{"compound": "trigonal InAlPSb", "space_group": "P3m1", "method": "PBE", "frequency of the lowest Γ-point optical mode (negative values denote imaginary frequencies) [cm⁻¹]": 48.78}